Calculations on monoclinic Tl$_{3}$Sc$_{2}$CrSe$_{6}$ [C2/m, no. 12] with r2SCAN+rVV10 yield a separation of the two highest valence bands in the VBM spin channel of 0.88 eV.
Calculations on rhombohedral MnBr$_{2}$ [R-3m, no. 166] with r2SCAN+U+rVV10 yield a separation of the two highest valence bands in the VBM spin channel of 0.00 eV.
With r2SCAN, we obtain for tetragonal Tl$_{2}$AgZnF$_{6}$ [I4/mmm, no. 139] a separation of the two highest valence bands in the VBM spin channel of 0.08 eV.
Calculations on monoclinic CoRuF$_{5}$ [C2/c, no. 15] with r2SCAN+U yield a separation of the two highest valence bands in the VBM spin channel of 0.00 eV.
With r2SCAN+rVV10, we obtain for monoclinic K$_{2}$ReBr$_{2}$Cl$_{4}$ [C2/m, no. 12] a separation of the two highest valence bands in the VBM spin channel of 0.16 eV.
Calculations on Co7O2(AsO6)(AsO4) [Imma] with r2SCAN+U yield a separation of the two highest valence bands in the VBM spin channel of 0.05 eV.
Calculations on Ba2NiN2 [I4/mmm] with r2SCAN yield a separation of the two highest valence bands in the VBM spin channel of 0.01 eV.
With r2SCAN, we obtain for monoclinic NaOsO$_{2}$F$_{2}$ [P2$_{1}$/c, no. 14] a separation of the two highest valence bands in the VBM spin channel of 0.18 eV.
With r2SCAN+U+rVV10, we obtain for monoclinic YFe$_{2}$Br$_{8}$ [Cm, no. 8] a separation of the two highest valence bands in the VBM spin channel of 0.11 eV.
With r2SCAN+U+rVV10, we obtain for monoclinic PbMnCl$_{5}$ [C2/c, no. 15] a separation of the two highest valence bands in the VBM spin channel of 0.19 eV.
Calculations on triclinic C$_{10}$H$_{24}$Mn$_{2}$O$_{14}$ [P-1, no. 2] with r2SCAN+rVV10 yield a separation of the two highest valence bands in the VBM spin channel of 0.31 eV.
With r2SCAN, we obtain for monoclinic KNiRhS$_{3}$ [P2$_{1}$/m, no. 11] a separation of the two highest valence bands in the VBM spin channel of 0.15 eV.
With r2SCAN+U, we obtain for monoclinic LiMoF$_{4}$ [P2$_{1}$/c, no. 14] a separation of the two highest valence bands in the VBM spin channel of 0.18 eV.
With r2SCAN+U+rVV10, we obtain for monoclinic K$_{2}$Mn$_{3}$Br$_{8}$ [C2/m, no. 12] a separation of the two highest valence bands in the VBM spin channel of 0.00 eV.
With r2SCAN, we obtain for triclinic Cu$_{3}$(AsO$_{4}$)$_{2}$ [P-1, no. 2] a separation of the two highest valence bands in the VBM spin channel of 0.12 eV.
With r2SCAN+rVV10, we obtain for triclinic C$_{6}$H$_{6}$ClCuNO$_{3}$ [P-1, no. 2] a separation of the two highest valence bands in the VBM spin channel of 0.21 eV.
With r2SCAN, we obtain for tetragonal Ag$_{2}$MnSiS$_{4}$ [I-42m, no. 121] a separation of the two highest valence bands in the VBM spin channel of 0.01 eV.
Calculations on orthorhombic Ba$_{2}$AgF$_{8}$ [Immm, no. 71] with r2SCAN yield a separation of the two highest valence bands in the VBM spin channel of 0.00 eV.
Calculations on orthorhombic Ca$_{2}$VO$_{3}$ [Immm, no. 71] with r2SCAN+U yield a separation of the two highest valence bands in the VBM spin channel of 0.04 eV.
With r2SCAN+U+rVV10, we obtain for tetragonal MnIn$_{3}$Br$_{5}$ [I4/mcm, no. 140] a separation of the two highest valence bands in the VBM spin channel of 0.00 eV.
With r2SCAN+rVV10, we obtain for Tl3La2PuTe6 [C2/m] a separation of the two highest valence bands in the VBM spin channel of 0.26 eV.
Calculations on CaTi2O4 [Pnma] with r2SCAN+U yield a separation of the two highest valence bands in the VBM spin channel of 0.00 eV.
Calculations on orthorhombic CsCuPdF$_{5}$ [Imma, no. 74] with r2SCAN yield a separation of the two highest valence bands in the VBM spin channel of 0.42 eV.
Calculations on Li3SrCrN3 [R-3] with r2SCAN yield a separation of the two highest valence bands in the VBM spin channel of 0.06 eV.